{"compound": "Al", "space_group": "Fm-3m", "system": "vacancy-mediated jump of one Ga solute atom into an adjacent vacant Al site, migration path of 2.83 Å, initial-to-final site vector (0, 0.5, 0.5) in crystal coordinates", "method": "r²SCAN", "remark": "not checked against measurements", "saddle-point energy relative to the initial state [eV]": 0.43}
{"compound": "W", "space_group": "Im-3m", "system": "vacancy-mediated jump of one Cu solute atom into an adjacent vacant W site, migration path of 2.74 Å, initial-to-final site vector (0.5, 0.5, 0.5) in crystal coordinates", "method": "r²SCAN", "remark": "not checked against measurements", "saddle-point energy relative to the initial state [eV]": 0.60}
{"compound": "Hf2Si", "space_group": "I4/mcm", "system": "exchange of a host Hf atom with a neighboring Hf vacancy, migration path of 2.91 Å, initial-to-final site vector (-0.31, 0.31, 0) in crystal coordinates", "method": "RPBE", "remark": "not checked against measurements", "saddle-point energy relative to the initial state [eV]": 0.79}
{"compound": "Au", "space_group": "Fm-3m", "system": "V solute–vacancy exchange jump into a neighboring Au site, migration path of 2.92 Å, initial-to-final site vector (0, 0.5, 0.5) in crystal coordinates", "method": "RPBE", "remark": "not checked against measurements; sensitive to the k-points; not relaxed in its magnetic state", "saddle-point energy relative to the initial state [eV]": 0.78}
{"compound": "Nb", "space_group": "Im-3m", "system": "vacancy-mediated jump of one Rh solute atom into an adjacent vacant Nb site, migration path of 2.86 Å, initial-to-final site vector (0.5, 0.5, 0.5) in crystal coordinates", "method": "RPBE", "remark": "not checked against measurements", "saddle-point energy relative to the initial state [eV]": 1.14}
{"compound": "Ru", "space_group": "P63/mmc", "system": "vacancy-mediated jump of one Rh solute atom into an adjacent vacant Ru site, migration path of 2.64 Å, initial-to-final site vector (0.33, 0.67, 0.5) in crystal coordinates", "method": "r²SCAN", "remark": "not checked against measurements", "saddle-point energy relative to the initial state [eV]": 2.30}